Calculated properties

Zr7TiO4 in P3m1 was studied in SevenNet-l3i5 (machine-learned potential) (remark: doubtful: it relaxed to a cell whose proportions differ from the given one's by over 8%), where its arithmetic mean of the Voigt and Reuss shear moduli equals 43.13 GPa, its VRH-averaged elastic modulus E equals 119.5 GPa, its ω_max(Γ) of the simulation cell equals 492.7 cm⁻¹, its alloy formation enthalpy from the P-3m1 parent compounds Ti2O and Zr2O equals -10.88 meV per atom, its ν_H equals 0.386 and its v_L (polycrystal) equals 5.868 km s⁻¹.
A Mg_Sc center in Rh7Sc4Ge6 in Im-3m (1 out of 8) was studied in r2SCAN, where its ΔE_sub equals 1.5 eV.
Within HSE06, a Ti_Nb center in InPt6Nb in P4/mmm (1 out of 4) is found to have a ΔE_sub of -0.9 eV.
Within r2SCAN+SOC, the (11-20) surface of ScYLa2 in R3m (5.3 Å thick film) is found to have a calculated energy band gap of 0.0 eV.
A sheet of Sn3TaSSe7 in Pm (2L) was studied in r2SCAN+D3(BJ), where its cleaving energy equals 0.3 J m⁻².
Within MACE-MPA-0 (machine-learned potential), GaCo5BC in Imm2 is found to have a bulk modulus B of 207 GPa.
Within LDA, a sheet of MoW2S4Te2 in Cm (1L) (remark: doubtful) is found to have a CBM depth below vacuum of 3.6 eV.
The (001) surface of BeLiN in P21/c (7.1 Å thick film) was studied in N12, where its E_vac − E_VBM equals 4.7 eV.
An I_Cl center in Tl3ClBr2 in C2/m (1 out of 5) was studied in PET-OMAD-S (machine-learned potential), where its ΔE_sub equals 0.5 eV.
Within PBEsol, Ni16RhIr3W4 in P-43m is found to have a volume of 12 A^3/atom.
Within PBEsol+SOC, GdScO3 (gadolinium scandate) in Pnma is found to have a magnetization M of 1.4 μ_B/atom.
Within r2SCAN, a Si_Ge center in Pd2LaGeSb in Cmme (1 out of 6) is found to have a length of lattice vector a of 6.350 Å, a length of lattice vector b of 6.358 Å, a c-axis lattice parameter of 10.40 Å, a doped-site bond distance d_avg, averaged over the 4 nearest neighbours of 2.445 Å and a change in cell volume per atom of -0.468 %.